First-principles data

Compound	System	Theory	Remark	Electric quadrupole coupling constant C_Q of the ²H nucleus [MHz]	Quadrupolar asymmetry parameter ηQ
amorphous In-Ga oxide (In:Ga = 2:1)	H atom (neighbours In at 1.83 Å (which has 4 O), In at 2.37 Å (5 O); nearest O at 2.59 and 2.63 Å) at an O vacancy holding one H (charge -1; as H on metal; the missing O was bonded to 4 In; nearest metals In at 2.0 Å, In at 2.2 Å, In at 2.4 Å, In at 2.6 Å and Ga at 3.4 Å)	LAK on r2SCAN geometries	such values missed their lab check, which had only other elements; a learned potential made the glass; it may ionize in a larger cell; metals trap two of the electrons, and in HSE06 such forms are almost never as stable as charge +1; includes a lasting rearrangement of the glass	0.053	0.17
amorphous ternary oxide containing gallium and zinc in a mole ratio of 1 to 1	H atom (neighbours Zn at 1.65 Å (which has 3 O), Zn at 1.72 Å (3 O); nearest O at 2.84 and 2.85 Å) at interstitial H (charge -1; as H on metal; nearest metals Zn at 1.7 Å, Zn at 1.7 Å, Zn at 3.2 Å, Ga at 3.3 Å and Ga at 3.3 Å)	LAK on r2SCAN geometries	such values missed their lab check, which had only other elements; a learned potential made the glass; usually not the lowest form at this charge	0.060	0.51
a-InGaZnO4 model prepared by cooling at 3 K/ps	H atom (of a hydroxyl; nearest O at 0.982 and 1.82 Å; its O has Ga at 1.95 Å (which has 5 O), In at 2.12 Å (6 O)) at interstitial H (charge +1; as a hydroxyl; nearest metals Ga at 2.3 Å, Ga at 2.6 Å, In at 2.8 Å, Zn at 2.9 Å and In at 3.0 Å)	r²SCAN	such values missed their lab check, which had only other elements; a learned potential made the glass; includes a lasting rearrangement of the glass	0.242	0.04
amorphous ternary oxide containing indium and zinc in a mole ratio of 1 to 2	H atom (neighbours Zn at 1.68 Å (which has 3 O), In at 1.87 Å (4 O), Zn at 1.97 Å (4 O); nearest O at 2.46 and 2.52 Å) at an O vacancy holding one H (charge +1; as H on metal; the missing O was bonded to 1 In and 3 Zn; nearest metals Zn at 1.7 Å, In at 1.9 Å, Zn at 2.2 Å, Zn at 2.7 Å and In at 3.3 Å)	LAK on r2SCAN geometries	such values missed their lab check, which had only other elements; a learned potential made the glass; the sign means little, as η is near 1	0.051	0.96
amorphous multicomponent oxide with In, Ga and Zn cations in a mole ratio of 1:4:1	H atom (neighbours Ga at 1.63 Å (which has 3 O), Ga at 1.82 Å (4 O); nearest O at 2.50 and 2.70 Å) at an O vacancy holding one H (charge +1; as H on metal; the missing O was bonded to 3 Ga and 1 Zn; nearest metals Ga at 1.8 Å, Ga at 2.0 Å, Ga at 2.4 Å, Zn at 2.6 Å and Ga at 3.6 Å)	r²SCAN	such values missed their lab check, which had only other elements; a learned potential made the glass	0.085	0.20
amorphous Ga-Zn oxide (Ga:Zn = 2:1)	H atom (neighbours Ga at 1.59 Å (which has 4 O); nearest O at 2.54 and 2.71 Å) at interstitial H (charge -1; as H on metal; nearest metals Ga at 1.6 Å, Zn at 2.5 Å, Zn at 3.0 Å, Zn at 3.1 Å and Zn at 3.2 Å)	HSE06 on r2SCAN geometries	such values missed their lab check, which had only other elements; a learned potential made the glass; usually not the lowest form at this charge	0.067	0.08
amorphous ternary oxide containing indium and zinc in a mole ratio of 1 to 5	H atom (neighbours Zn at 1.74 Å (which has 3 O), In at 2.27 Å (5 O); nearest O at 2.75 and 2.96 Å) at an O vacancy holding one H (charge -1; as H on metal; the missing O was bonded to 1 In and 3 Zn; nearest metals Zn at 1.9 Å, Zn at 2.0 Å, Zn at 2.1 Å, In at 2.6 Å and Zn at 3.1 Å)	r²SCAN	such values missed their lab check, which had only other elements; a learned potential made the glass; metals trap two of the electrons, and in HSE06 such forms are almost never as stable as charge +1	0.034	0.22
amorphous multicomponent oxide with In, Ga and Zn cations in a mole ratio of 2:3:1	H atom (neighbours Ga at 1.55 Å (which has 3 O), In at 2.19 Å (3 O); nearest O at 2.56 and 2.67 Å; H at 2.19 Å) at an O vacancy holding two H (charge 0; as two H on metals; the missing O was bonded to 1 In and 2 Ga; nearest metals In at 1.9 Å, Ga at 2.0 Å, Ga at 2.5 Å, Ga at 3.2 Å and Ga at 3.6 Å)	r²SCAN	such values missed their lab check, which had only other elements; a learned potential made the glass; includes a lasting rearrangement of the glass	0.083	0.15